Calculated properties

CdSiAsP [Cc, No. 9] / r2SCAN meta-GGA / vibrational Helmholtz free energy at 50 K 42 meV atom⁻¹ / vibrational Helmholtz free energy at 100 K 38 meV atom⁻¹ / vibrational Helmholtz free energy at 200 K 22 meV atom⁻¹ / vibrational Helmholtz free energy at 298 K -5 meV atom⁻¹ / vibrational Helmholtz free energy at 600 K -126 meV atom⁻¹ / vibrational Helmholtz free energy at 1000 K -344 meV atom⁻¹
V4Y3LaO16 [C222, No. 21], 300 K / r2SCAN meta-GGA / κL along a 7.1 W/(m·K) / lattice thermal conductivity along [010] 5.1 W/(m·K) / LTC along the c-axis 5.2 W/(m·K)
Er2NiAs2 [P63/mmc] / HSE06 hybrid DFT / σ/τ at zero doping and T = 300 K 86 ×10¹⁸ per Ω m s / σ/τ at zero doping and T = 600 K 89 ×10¹⁸ per Ω m s / σ/τ at zero doping and T = 900 K 93 ×10¹⁸ per Ω m s
RuFeY2O7 [Imma, No. 74] / r2SCAN+U / square root of the per-axis mean-square displacement (MSD) of Y at 0 K 0.039 angstrom / square root of the per-axis mean-square displacement (MSD) of Fe at 0 K 0.038 angstrom / square root of the per-axis mean-square displacement (MSD) of Ru at 0 K 0.030 angstrom / square root of the per-axis mean-square displacement (MSD) of O at 0 K 0.055 angstrom